## LaNi₂As₂ (space group #139)
PBEsol results
formation energy: -0.88 eV per atom

## Cs₅Pb₃F₁₅ (space group #160)
r2SCAN results
formation energy: -2.65 eV per atom

## trirutile LiNiFeF₆ (space group #102)
r2SCAN+U results
density: 4.00 g/cm³
energy above competing phases: -11 meV/atom

## CaLaFe2O6 (space group R-3)
r2SCAN+U results
density: 5.60 g/cm³
energy above competing phases: 4 meV/atom

## Na2Tl2SI2 (space group I4/mmm)
r2SCAN+rVV10 results
formation energy: -0.94 eV per atom

## NiMn₂O₆ (space group #162)
PBE results
density: 3.79 g/cm³
energy above competing phases: 31 meV/atom
cohesive energy: 4.80 eV/atom

## SrCaSn (space group F-43m), temperature: 300, doping: 20
scattering in proportion to the density of states in r2SCAN with spin-orbit coupling results
Seebeck coefficient with 10²⁰ electrons per cm³ at 300 K, with scattering in proportion to the density of states: -87 μV/K
Seebeck coefficient with 10²⁰ holes per cm³ at 300 K, with scattering in proportion to the density of states: 174 μV/K

## Cs₅Cd₂Tl₁₁ (space group #38)
r2SCAN results
magnetic moment: 0.00 μB per atom

## TaBeB (space group Pnma)
PBE results
volume: 10.2 Å³ per atom

## Mn₂Ir₄ZnGa (space group #166)
r2SCAN results
formation energy: -0.43 eV per atom

## Ti₂CCl₂ MXene
r2SCAN+rVV10 results
density: 3.85 g/cm³
energy above competing phases: -108 meV/atom
cohesive energy: 5.70 eV/atom
states at Fermi level: 0.31 per eV per atom

## Li₂MnSnO₄ (space group #119)
r2SCAN+U results
formation energy: -2.07 eV per atom

## spinel ZnIn2O4 (space group Fd-3m)
r2SCAN+U results
volume: 12.7 Å³ per atom

## LuCoGa₅ (space group #123)
r2SCAN results
magnetic moment: 0.00 μB per atom

## Fe₄RuRh₃ (space group #123)
r2SCAN results
largest atomic moment: 3.45 μB
magnetisation: 1.96 T
size of the spin polarisation at Fermi level: 55 %
lead of parallel spins over the best other order: 39.8 meV per magnetic atom

## Co₈Te (space group #139)
r2SCAN results
volume: 11.9 Å³ per atom